Simulation summary

According to HSE06, B on Si's site next to C on O's site in α-quartz SiO2 (P3221) (charge -1, spin 1, about C1 symmetry, nucleus: O with 2 Si at 1.60 to 1.63 Å, 2.78 Å from the atom with the most spin) has a ¹⁷O principal hyperfine coupling constant (smallest in magnitude) of -11.5 MHz, a principal component of A(¹⁷O) with the second-largest magnitude of -12.4 MHz, a principal component of A(¹⁷O) with the largest absolute value of -17.5 MHz and a core contribution to the ¹⁷O Fermi contact term of 1.44 MHz.
According to HSE06, the point defect Taᵢ in m-hafnium(IV) oxide (charge 0, spin 1/2, about C1 symmetry, nucleus: O with 4 Hf at 2.11 to 2.26 Å, 3.29 Å from the atom with the most spin) has a ¹⁷O principal hyperfine coupling constant (smallest in magnitude) of -13.3 MHz, a principal component of A(¹⁷O) with the second-largest magnitude of -13.5 MHz, a principal component of A(¹⁷O) with the largest absolute value of -24.1 MHz and a core contribution to the ¹⁷O Fermi contact term of 2.33 MHz.